PBEsol on HSE06 geometries gives the N_C–F_C pair in 4H-SiC in P63mc, #186 (4H polytype, charge +1, spin 1/2, on the hexagonal site of C and the quasi-cubic site of C, about C1 symmetry, nucleus: Si with 3 C at 1.86 to 1.90 Å, with the most spin) (remark: this charge is never the stable one) a Voronoi spin population of the atom of 0.321 electrons.
hybrid DFT (HSE06) gives the Au_Si–Al_Si pair in diamond cubic Si in Fd-3m, #227 (charge -1, spin 1/2, about Cs symmetry, nucleus: Si with 3 Si at 2.32 to 2.36 Å and 1 Au at 2.36 Å, 4.11 Å from the atom with the most spin) a Voronoi spin population of the atom of 0.004 electrons, a s contribution to the site's PAW-sphere spin magnetisation of -0.003 electrons, an atomic p spin population ρp (PAW sphere) of -0.006 electrons and a d-orbital spin population in the atom's PAW sphere of 0.005 electrons.
hybrid DFT (HSE06) gives Va_In in zinc-blende InP in F-43m, #216 (charge -2, spin 1/2, about C3v symmetry, nucleus: In with 4 P at 2.56 Å, 6.36 Å from the atom with the most spin, mean of 3 alike) a Voronoi spin population of the atom of 0.005 electrons, an atomic p spin population ρp (PAW sphere) of 0.005 electrons and a d-orbital spin population in the atom's PAW sphere of 0.001 electrons.
hybrid DFT (HSE06) predicts that Mg_Si in β-Si3N4 (charge -1, spin 1/2, about Cs symmetry, nucleus: Si with 4 N at 1.73 to 1.74 Å, 3.34 Å from the atom with the most spin, mean of 4 alike) has a Voronoi spin population of the atom of 0.000 electrons and a d-orbital spin population in the atom's PAW sphere of 0.001 electrons.
PBEsol on HSE06 geometries gives Li on Hf's site in monoclinic HfO2 in P21/c (charge -2, spin 1/2, about C1 symmetry, nucleus: Hf with 7 O at 2.04 to 2.26 Å, 4.76 Å from the atom with the most spin) (remark: this charge is never the stable one) a Voronoi spin population of the atom of 0.001 electrons.
DD-PBE0 on HSE06 geometries predicts that a vacancy of Al in θ-Al2O3 in C2/m (charge -2, spin 1/2, on the Al site with 4 O at a mean 1.77 Å, about Cs symmetry, nucleus: Al with 4 O at 1.75 to 1.77 Å, 4.31 Å from the atom with the most spin, mean of 2 alike) has a Voronoi spin population of the atom of 0.000 electrons.
r²SCAN on HSE06 geometries gives Ga_Sn in rutile SnO2 (charge +1, spin 1, about C2v symmetry, nucleus: Sn with 6 O at 2.06 to 2.07 Å, 4.68 Å from the atom with the most spin, mean of 2 alike) a Voronoi spin population of the atom of -0.001 electrons.
hybrid DFT (HSE06) predicts that the F_i–Sn_Si pair in alpha-quartz SiO2 (charge 0, spin 1/2, about C1 symmetry, nucleus: Si with 4 O at 1.60 to 1.62 Å, 3.98 Å from the atom with the most spin) (remark: HSE06, which gave the structure, may spread the hole too far) has a Voronoi spin population of the atom of 0.000 electrons.
hybrid DFT (HSE06) predicts that interstitial C in zinc-blende SiGe in F-43m (an ordered alloy, charge +1, spin 1/2, about C2v symmetry, nucleus: Ge with 4 Si at 2.38 to 2.40 Å, 3.33 Å from the atom with the most spin, mean of 4 alike) (remark: sensitive to the k-mesh) has a Voronoi spin population of the atom of 0.037 electrons, a s contribution to the site's PAW-sphere spin magnetisation of 0.004 electrons, an atomic p spin population ρp (PAW sphere) of 0.021 electrons and a d-orbital spin population in the atom's PAW sphere of 0.001 electrons.
hybrid DFT (HSE06) gives O_As in zinc-blende GaAs in F-43m, #216 (charge 0, spin 1/2, about C3v symmetry, nucleus: Ga with 4 As at 2.45 to 2.46 Å, 4.05 Å from the atom with the most spin, mean of 3 alike) (remark: this charge is never the stable one) a Voronoi spin population of the atom of 0.025 electrons, a s contribution to the site's PAW-sphere spin magnetisation of 0.008 electrons, an atomic p spin population ρp (PAW sphere) of 0.011 electrons and a d-orbital spin population in the atom's PAW sphere of 0.003 electrons.
r²SCAN on HSE06 geometries gives C_N in 2H-AlN (charge +2, spin 1/2, about Cs symmetry, nucleus: N with 4 Al at 1.84 to 1.91 Å, 3.16 Å from the atom with the most spin, mean of 2 alike) (remark: this charge is never the stable one; the ground state is unsure) a Voronoi spin population of the atom of 0.044 electrons.
DD-PBE0 on HSE06 geometries predicts that the O_i–Hf_In pair in monoclinic ZnGaInO4 in P2/m, #10 (Ga and Zn ordered in rows, charge +2, spin 1/2, on the In site with 6 O at a mean 2.19 Å, about Cs symmetry, nucleus: Hf with 7 O at 2.04 to 2.30 Å, part of the defect, 2.3 Å from the atom with the most spin) has a Voronoi spin population of the atom of -0.005 electrons.